rhombohedral Pb<sub>2</sub>TlLiO<sub>6</sub> [No. 146], point defect Sc<sub>Pb</sub> (site 2 of 2), 1 in 8 by GGA-PBEsol -> substitution energy -4.92 eV
CrSeI [P21/m], Sb substituting for Se, 1 in 8 by HSE (remark: doubtful: it includes the strain energy of another functional's geometry) -> substitution energy 2.48 eV
orthorhombic SiS<sub>2</sub> [No. 72], point defect Mg<sub>Si</sub>, 1 in 12 by r2SCAN+D3(BJ) -> substitution energy 1.93 eV
monoclinic Zn<sub>2</sub>Cd<sub>2</sub>S<sub>3</sub>Te [No. 6], point defect Ga<sub>Zn</sub> (next to 3 S and 1 Te), 1 in 8 by r²SCAN -> substitution energy 1.34 eV
trigonal Sn<sub>2</sub>CoY<sub>6</sub> [No. 157], point defect Cd<sub>Sn</sub>, 1 in 6 by r2SCAN+SOC (remark: doubtful: it includes the strain energy of another functional's geometry) -> substitution energy 1.30 eV
rock salt TaC [No. 225], point defect Sc<sub>Ta</sub>, 1 in 27 by mBEEF -> substitution energy -1.29 eV
KNbO3 [P4mm], Mo substituting for Nb, 1 in 6 by TM (remark: doubtful: it includes the strain energy of another functional's geometry) -> substitution energy 3.05 eV
monoclinic ordered Ga<sub>0.5</sub>Al<sub>0.5</sub>P [No. 12], point defect As<sub>P</sub> (next to 2 Al, 1 Ga and 1 P), 1 in 16 by GGA-PBEsol -> substitution energy 0.30 eV
Ga4Al4NP7 [P1], In substituting for Ga (site 1 of 4), 1 in 8 by SevenNet-0 (machine-learned potential) -> substitution energy 0.59 eV
cubic NiSi<sub>2</sub> [No. 225], point defect Ru<sub>Si</sub>, 1 in 16 by GGA-PBEsol -> substitution energy 0.79 eV
monoclinic AlGa<sub>2</sub>In<sub>3</sub>N<sub>6</sub> [No. 3], point defect O<sub>N</sub> (next to 2 Ga and 2 In), 1 in 12 by HSE (remark: doubtful: it includes the strain energy of another functional's geometry) -> substitution energy -1.51 eV
trigonal Mo<sub>3</sub>TiC<sub>2</sub>N<sub>2</sub> [No. 156], point defect Si<sub>C</sub> (next to 3 Mo and 3 Ti), 1 in 8 by PET-OMat-S (machine-learned potential) -> substitution energy 2.34 eV
triclinic Ti<sub>3</sub>Se<sub>5</sub> [No. 2], point defect P<sub>Se</sub> (site 3 of 5), 1 in 20 by r²SCAN -> substitution energy 0.93 eV
monoclinic Ga<sub>3</sub>InP<sub>3</sub>Sb [No. 6], point defect Pb<sub>In</sub>, 1 in 4 by WC (remark: doubtful: it includes the strain energy of another functional's geometry) -> substitution energy 1.24 eV
orthorhombic HfP<sub>2</sub>S<sub>6</sub> [No. 43], point defect As<sub>P</sub>, 1 in 8 by MS0 (remark: doubtful: it includes the strain energy of another functional's geometry) -> substitution energy 1.04 eV
geikielite (TiMgO<sub>3</sub>) [No. 148], point defect Au<sub>Mg</sub>, 1 in 8 by BLYP (remark: doubtful: it includes the strain energy of another functional's geometry) -> substitution energy 7.81 eV
MgCd5S6 [P3m1], Se substituting for S (site 2 of 6), 1 in 18 by HSE -> substitution energy 0.09 eV
tetragonal AuRbC<sub>2</sub> [No. 123], point defect Sr<sub>Rb</sub>, 1 in 8 by GGA-PBEsol -> substitution energy -0.81 eV
rhombohedral Tl<sub>2</sub>CoGeO<sub>6</sub> [No. 146], point defect Si<sub>Tl</sub> (site 2 of 2), 1 in 8 by GGA-PBEsol -> substitution energy -4.18 eV
LaY5N6 [C2/m], Sc substituting for Y (site 2 of 3), 1 in 20 by GGA-PBEsol -> substitution energy 0.16 eV
rhombohedral Mo<sub>7</sub>Ta [No. 166], point defect W<sub>Mo</sub> (site 2 of 4), 1 in 28 by TM (remark: doubtful: it includes the strain energy of another functional's geometry) -> substitution energy 0.02 eV
stannite HgCu<sub>2</sub>SiTe<sub>4</sub> [No. 121], point defect Zn<sub>Si</sub>, 1 in 4 by HSE (remark: doubtful: it includes the strain energy of another functional's geometry) -> substitution energy 0.30 eV
TiHf<sub>2</sub>Se<sub>2</sub>Te<sub>4</sub>, point defect Bi<sub>Te</sub> (next to 3 Hf) in a sheet, 1 in 12 by WC (remark: doubtful: it includes the strain energy of another functional's geometry) -> substitution energy 1.61 eV
orthorhombic TiZrN [No. 31], point defect C<sub>N</sub>, 1 in 8 by MACE-MPA-0 (machine-learned potential) -> substitution energy 1.72 eV